Computed values

Measurements on Li2TiO3 (C2/c) find a formation enthalpy of -1670.7 kJ/mol (298.15 K). r2SCAN gives beta-Li₂TiO₃ (space group #15) a formation energy of -2.88 eV per atom.
r2SCAN+U predicts that BiCu₇O₁₂ (space group #204) has a formation energy of -0.63 eV per atom.
r2SCAN gives Cu₂HgGeSe₂S₂ (space group #5) a formation energy of -0.34 eV per atom.
r2SCAN+rVV10 gives CdIn₄As₄Se (space group #160) a formation energy of -0.42 eV per atom.